non-crystalline Ga-Zn oxide of metal composition Ga:Zn = 5:1, Ga atom (bonded to 5 O at 1.86 to 2.17 Å), defect-free, quenched sample 5; LAK on r²SCAN geometries (remark: such values missed their lab check; a learned potential made the glass); C_Q(⁷¹Ga): -19.2 MHz